First-principles data

Compound	Symmetry	System	Functional	Magnetic moment [Bohr magnetons per atom]
Co₂NiAg₃	P3m1, trigonal	biaxially strained by +2% in the (0001) plane, cell otherwise fixed	DFT-r2SCAN	0.8